r²SCAN run on PtTa2 (#140) finished: N(E) within ~0.2 eV of E_F = 0.634 states/eV per atom, ħω_p (directional average) = 3.607 eV, in-plane Drude plasma frequency = 3.479 eV, intraband plasma frequency ω_p (E ∥ c) = 3.850 eV, direction-averaged ρλ = 15.53 10⁻¹⁶ Ω m², ab-plane ρ × λ = 16.93 10⁻¹⁶ Ω m²
TPSS run on Sn2CSi5 (#111) finished: N(E) within ~0.2 eV of E_F = 0.321 states/eV per atom
HSE12 run on Pd2Sc (#70) finished: N(E) within ~0.2 eV of E_F = 0.330 states/eV per atom
SCAN run on PdNbHf (#129) finished: N(E) within ~0.2 eV of E_F = 0.716 states/eV per atom